{"formula": "hydrolysis of Si(NH2)3–N(CH3)SiH3 (a cluster mimicking SiCN) at the Si–N bond promoted by H3PO4(aq)", "case": "3 further explicit waters, etchant at 1 mol/L, associative path", "xc": "r²SCAN-D4/SMD//B3LYP-D4", "remark": "this method missed its lab check; probably overstates the barrier, as another protonated group would leave first; rough, as its top isn't a saddle; B3LYP-D4 and ωB97M-V disagree, so the saddle may be misplaced; ωB97M-V's Si-N barriers are far below those from measured etch rates", "activation free energy at 25 °C (largest rise from the reactants or any earlier minimum) [kJ mol⁻¹]": 70.4, "per-bond log10 TST rate (rate in s⁻¹) for 1 M etchant at T = 25 °C": 0.5}
{"formula": "clean Rh(111)", "case": "Cl atom (bonded to Al) of intact adsorbed AlCl3, coverage 1.01 per nm²", "xc": "RPBE ΔSCF on r²SCAN+rVV10 geometries", "remark": "not checked against measurements; at best metastable, as a reacted form is lower", "Cl 2p3/2 BE shift (after adding the work function of the surface without adsorbates, reference: Cl attached to Al in AlCl3 vapor) [eV]": -3.21}
{"formula": "borophosphosilicate glass with three B and two P to 14 Si (modelled as Si28B6P4O75)", "case": "reaction B-O + H2O → B-OH + H-O of one molecule with one B-O bond, at one 1.37 Å bond picked for a low transition state, with the attacked B bonded to 3 O, and the leaving O to 1 B and 1 Si at an angle of 123° to the bond", "xc": "transition-state theory on r²SCAN+rVV10", "remark": "not checked against measurements; the glass is a bond-switching model; no tunnelling or back reaction", "log10 prefactor (s⁻¹, incl. ZPE term, 900 °C)": 13.9}
{"formula": "single In atom on freestanding monolayer h-BN with one N vacancy", "case": "where it lands from above, in a periodic sheet of 71 atoms", "xc": "r²SCAN+rVV10", "absolute HOMO level on the vacuum scale, atom side [eV]": -4.10, "LUMO level, with the atom-side vacuum level as zero [eV]": -2.63}
{"formula": "clean NiAl(110) with adsorbed TiI4", "case": "coverage 1.08 per nm², intact", "xc": "vdW-DF2", "remark": "the same calculation in r2SCAN+rVV10 missed its lab check; at best metastable, as a reacted form is lower in r2SCAN+rVV10", "adsorption energy, negative when adsorption is favourable [eV]": -0.74}
{"formula": "interstitial O2 in a-Ga2O3", "xc": "HISS", "remark": "a learned potential made the glass; not checked against measurements, and a related check on crystals missed", "standard deviation over sites beside voids of the effective correlation energy U [eV]": 0.62}
{"formula": "ordered Hf0.5Zr0.5O2", "sg": "Pc, #7", "case": "Ge substitutional on Hf, polar orthorhombic phase, Hf and Zr in alternate (001) planes, charge -2", "xc": "DFT-r2SCAN", "Q_Zr (Bader, single atom at r = 4.0 Å from the defect centre) [e]": 2.66}
{"formula": "amorphous InGaZnO4 with a surface OH concentration of 6.9 × 10¹⁴ cm⁻²", "case": "etch step *Zn + *OH + HF(g) + H2O(g) → *Zn-F + H2O(g) + H2O(g) (HF turning OH into H2O, with H2O as the proton's relay, with its F going to Zn), 1.16 nm² cell", "xc": "r²SCAN+rVV10", "remark": "one patch of a glass that a learned potential made; the surface is metastable, as it has a lower form", "bond length of the newly formed Zn–F bond in the product state [Å]": 1.96}
{"formula": "regular-density glassy SiO2 (structure created by bond switching)", "case": "one triplet O2 molecule, at one cell's lowest site, centred 2.81 Å from the nearest atom of the undisturbed glass, closest contact O to O 2.87 Å, at rest", "xc": "r²SCAN+rVV10", "remark": "the glass is a bond-switching model; the search can miss sites where the gas takes an electron or reacts; a structure isn't fully relaxed", "net AIM charge on the molecule [e]": -0.02, "on-molecule spin as a fraction of the free-molecule spin (S/S_free)": 0.99, "internuclear distance of the molecule's bond [Å]": 1.222, "Δr_max of the host atoms [Å]": 0.06, "deformation energy of the glass [eV]": 0.01}
{"formula": "clean Mo(110)", "case": "band of the twist of NH2 bonded to two Mo (one mode per cell) at the reacting site after the step NH3 → NH2* + H* (NH3 dissociates at a bond to H), 1.1 nm² cell", "xc": "rev-vdW-DF2", "remark": "not checked against measurements; the product may have lower forms", "surface-normal component of the infrared intensity per cell [km/mol]": 0.1}
{"formula": "bare Ru(0001) vs. a-Al2O3 (7.2 OH/nm²)", "case": "initial uptake of isopropoxodimethylaluminium after the inhibitor bis(dimethylamino)dimethylsilane (100 Pa; a full layer wherever it stays), precursor at 10 Pa", "xc": "transition-state theory on r²SCAN+rVV10 (no better than guessing on published processes)", "remark": "this method missed its lab check on sticking probabilities; first steps on ideal surfaces, not a film's selectivity; one patch of a glass that a learned potential made; the limits are for a further step that takes 1 s or no time; the slab has a lower form; this approach missed its lab check on selectivity; uptake on Ru(0001) is rough", "lower bound on log10 of the ratio of uptake rates, Ru(0001) to Al2O3, at 150 °C": -5.0, "upper estimate of log10 of the uptake rate on Ru(0001) relative to Al2O3 at 150 °C": -0.3}
{"formula": "Ce-doped tetragonal Hf0.5Zr0.5O2 (P42/nmc) with 6.25% of the cation sites substituted", "case": "clamped to the polar phase's (111) plane at 0% biaxial strain, in its own lowest orientation, one quasi-random Hf15Zr15Ce2O64 cell", "xc": "r²SCAN+rVV10", "remark": "this method missed its lab check", "ΔE relative to the polar Pca2_1 film [meV per formula unit]": 42.9}
{"formula": "adsorbate-free CoSi2(111) cut to expose an intact Si-Co-Si sandwich layer", "case": "N atom (bonded to 2 H and C, and to Si of the surface) of intact adsorbed MeNH2, coverage 0.91 per nm²", "xc": "r²SCAN on r²SCAN+rVV10 geometries", "ground-state q_Bader(N) [e]": -1.39, "atoms-in-molecules (AIM) charge on N with the core vacancy present and its charge counted [e]": -1.38, "increase in the adsorbate's Bader electron population with the core hole (an overestimate of the charge transfer)": 0.36}
{"formula": "Hf0.5Zr0.5O2/SiO2/Si(001)", "case": "mean line of the regular Si atoms inside the amorphous SiO2 on the channel's lower face in a stack", "xc": "PBEsol ΔSCF on HSE06 geometries", "remark": "one small model of the interface; includes this model's interface dipole", "E_B(Si 2p) relative to E_VBM(Si), calibrated to one measured peak [eV]": 103.19}
{"formula": "bare (10-10)-oriented wurtzite ZnO surface", "case": "etch step *Zn + *OH + HCl(g) → *Zn-Cl + H2O(g) (HCl turning OH into H2O; once the site has reacted with 1 HCl), 1.34 nm² cell", "xc": "r²SCAN+rVV10", "d(Zn–Cl) of the new bond in the product [Å]": 2.49}
{"formula": "otherwise hydrogen-covered (000-1) face of 4H-SiC with bilayer steps", "case": "reaction Br* + H* → HBr(g) (recombinative desorption) at two neighbouring atoms of a step's edge (Si-Br and Si-H), 2.62 nm² cell", "xc": "ωB97M-V//r²SCAN+rVV10", "remark": "not checked against measurements", "surface reaction energy excluding product desorption [eV]": 4.38}